Computed values

We ran r2SCAN disordered spins on allabogdanite (Fe$_{2}$P) (space group Pnma) (transition: Curie) and found that its T$_{C}$^MFA (disordered spins) is 846 K.

We ran PBE disordered spins, mean field on hexagonal MnFeP (space group P-62m) (transition: Curie) and found that its T$_{C}$^MFA (disordered spins) is 820 K.

We ran r2SCAN disordered spins on rhombohedral perovskite LaMnO$_{3}$ (transition: Curie) and found that its T$_{C}$^MFA (disordered spins) is 1142 K.

We ran r2SCAN disordered spins on FeCr(BO3)2 (space group R-3) (transition: Curie) and found that its T$_{C}$^MFA (disordered spins) is 363 K.

We ran PBE disordered spins, mean field on Co2MnGe (space group Fm-3m) (transition: Curie) and found that its T$_{C}$^MFA (disordered spins) is 1042 K.

We ran PBE disordered spins, mean field on Fe7As (space group I4/mmm) (transition: Curie) and found that its T$_{C}$^MFA (disordered spins) is 1325 K.

We ran r2SCAN+U disordered spins on CrVO4 (space group I41md) (transition: Curie) and found that its T$_{C}$^MFA (disordered spins) is 110 K.

When MnFeCo$_{2}$ (space group Fm-3m) (transition: Curie) is calculated with PBE disordered spins, mean field, the T$_{C}$^MFA (disordered spins) is 1653 K.

We ran PBE disordered spins, mean field on MnCoSi (space group P-62m) (transition: Curie) and found that its T$_{C}$^MFA (disordered spins) is 488 K.

We ran PBE disordered spins, mean field on Cu2MnAl Heusler alloy (space group Fm-3m) (transition: Curie) and found that its T$_{C}$^MFA (disordered spins) is 1003 K.

When half-Heusler MnPdSb (transition: Curie) is calculated with PBE disordered spins, mean field, the T$_{C}$^MFA (disordered spins) is 1102 K.

We ran r2SCAN disordered spins on Li$_{4}$CoFe$_{3}$O$_{8}$ (space group P1) (transition: Curie) and found that its T$_{C}$^MFA (disordered spins) is 1287 K.

When LaMn$_{2}$AcO$_{6}$ (space group R32) (transition: Curie) is calculated with PBE disordered spins, mean field, the T$_{C}$^MFA (disordered spins) is 678 K.